- CaIn2As2 in R-3m: r2SCAN+rVV10 per-axis rms displacement of Ca atoms from equilibrium at 0 K 0.054 Å, per-axis rms displacement of In atoms from equilibrium at 0 K 0.041 Å, per-axis rms displacement of As atoms from equilibrium at 0 K 0.043 Å
- RbKZn2Sb2 in P-3m1, no. 164: r2SCAN+rVV10 (remark: without LO-TO splitting) highest phonon wavenumber at q = 0 (without LO–TO splitting) 209 cm^-1
- Nb2RuPdSn2 in I-42d, no. 122: DFT-r2SCAN maximum thickness-shear electromechanical coupling coefficient k² 4.4 %, highest e_31,f under substrate clamping 1.19 C m⁻², maximum energy harvesting figure of merit 4.4 GPa
- ZnCoTeO6 in P-31c: DFT-HSE06 ε_∞ 5.36, optical refractive index 2.32, optical birefringence 0.444, sub-gap reflectivity R 0.157, clamped-ion polarisability 13.4 Å³ per formula unit